- K4Ca4AsP3 [I4mm]: r2SCANh calculated energy band gap 2.53 eV
- Y2Ni6B [Fm-3m], (111) surface, 8.9 Å film: PBEsol E_vac − E_F 3.78 eV
- BaRh2B2 [I4/mmm]: r2SCAN+SOC mean density of states in a window of roughly ±0.2 eV centred on E_F 0.234 states/eV per atom
- ScFeGe [P4/nmm], Pt_{Fe} defect, 1 in every 8 substituted: PBEsol substitution energy E_sub -0.99 eV
- AgBi2O3F(010) surface [P21/m], slab thickness = 5.3 Å: HSEsol+SOC valence band maximum below the vacuum level 6.10 eV
- Ta4WCr [P4/mmm], neutral W-on-Cr antisite, 24-atom cell: r²SCAN mean radial shift ⟨Δr⟩ of the defect's first neighbours (negative if inward) 0.035 angstrom, displacement d_max of the most displaced host atom 0.035 angstrom
- Ti5SiO12 [P1]: rigid-ion Morse (force field) mean atomic volume 15.8 Å^3/atom
- CaPd4Ge2 [P42/mnm]: PBEsol mean density of states in a window of roughly ±0.4 eV centred on E_F 0.452 states/eV per atom, modulus of rigidity (Hill average) 42.02 GPa, Young's modulus (Voigt–Reuss–Hill average) 114.4 GPa, C11 167.1 GPa, C12 114.8 GPa, C13 122.2 GPa
- HfZr2C2N [P3m1], neutral O interstitial, 24-atom cell, from the pure elements: HSE06 (remark: doubtful: it includes the strain energy of another functional's geometry) E_form 0.05 eV
- ScCoC2, slab cut parallel to the (100) plane, ≈12 Å thick, Co → Fe substitution at the outermost Co sites: PBEsol average nearest-neighbour interatomic distance 1.739 angstrom, thickness excluding van der Waals radii 10.05 angstrom, distance from a substituent to the closest unsubstituted atom of the slab 1.945 angstrom
- Ca2Ag6Zn(0001) surface [P-3m1], slab thickness = 12.1 Å: r²SCAN (remark: doubtful) mean density of states in a window of roughly ±0.2 eV centred on E_F 0.296 states/eV per atom
- GdPtSi(110) surface [I41md], slab thickness = 4.3 Å: PBEsol average nearest-neighbour interatomic distance 2.493 angstrom, distance between the top and bottom atomic planes of the slab 4.015 angstrom, min. internuclear distance 2.309 angstrom
- Cd2Si2Sb3As [C2]: r²SCAN formation enthalpy -0.03 eV per atom
- NaBe4As3 [R-3m], neutral As vacancy (4-fold site), 32-atom cell, from the pure elements: r²SCAN E_form 3.40 eV
- CaMg2Y3 [P4/mmm], (110) surface, 7.9 Å film: r²SCAN average nearest-neighbour interatomic distance 3.293 angstrom, distance between the top and bottom atomic planes of the slab 5.502 angstrom, min. internuclear distance 3.130 angstrom
- Mg4Se3S [P-43m]: HSE06 Debye temperature from elastic constants 281.7 K
- CuGa2AsTe2, slab cut parallel to the (100) plane, thickness ≈ 10 Å, indices referred to the ordered cell, P substituted for the outermost As: PBEsol CBM depth below vacuum 4.15 eV
- V5Se4 [I4/m], Li_{V} defect (12-fold site), 1 in every 15 substituted: HSE06 mean density of states in a window of roughly ±0.4 eV centred on E_F 0.480 states/eV per atom
- In4SnSe8 [R3m], Br_{Se} defect (next to 3 In), 1 in every 16 substituted: PBEsol substitution energy E_sub -0.90 eV
- antiperovskite Ti3AlC: vdW-DF2 mean density of states in a window of roughly ±0.4 eV centred on E_F 0.790 states/eV per atom
- Sr2Pd5Au5 [Pmmm], In_{Au} defect (12-fold site), 1 in every 10 substituted: PBEsol mean density of states in a window of roughly ±0.4 eV centred on E_F 0.423 states/eV per atom
- Ta5NbC6 [P-3m1], neutral C vacancy (site 2 of 3), 48-atom cell: PBEsol mean density of states in a window of roughly ±0.4 eV centred on E_F 0.329 states/eV per atom
- Mg4Zr5 [I4/mmm]: r2SCAN+rVV10+SOC mean density of states in a window of roughly ±0.4 eV centred on E_F 0.974 states/eV per atom
- SrPd4Bi2 [I4/mcm], neutral Bi-on-Pd antisite, 28-atom cell: r2SCAN+D3(BJ)-ATM+SOC mean density of states in a window of roughly ±0.4 eV centred on E_F 0.473 states/eV per atom
- ZrRh5In4 [P4/mmm]: PBEsol formation enthalpy -0.53 eV per atom
- WIr3Co2 [C2/m]: PBEsol calculated energy band gap 0.00 eV
- beta-Nb2C [P-31m], Bi substituting for Nb, 1 in 18: r²SCAN mean density of states in a window of roughly ±0.4 eV centred on E_F 0.450 states/eV per atom
- Cd5S3SeTe(010) surface [Imm2], slab thickness = 8.5 Å: r2SCAN+D3(BJ)-ATM valence band maximum below the vacuum level 5.52 eV
- CrCo5, slab cut parallel to the (100) plane, parent-cubic {110} orientation, thickness of about 7 Å, with replacement of the outermost cobalt by rhodium: BEEF-vdW (remark: doubtful) net magnetic moment μ 0.59 μ_B/atom
- Co2Ga3 [P-3m1], neutral Ga_{Co} defect, 30-atom supercell, Ga-rich conditions: r²SCAN E_form -0.37 eV
- Zr4Mo4CN7 [Pm], neutral Vac_{Mo} defect (site 1 of 4), supercell size: 32 atoms, reference: pure elements: r2SCAN+rVV10 E_form 0.40 eV
- ThFe2Ge2 [I4/mmm], neutral Th vacancy, 25-atom cell: r²SCAN mean density of states in a window of roughly ±0.4 eV centred on E_F 0.844 states/eV per atom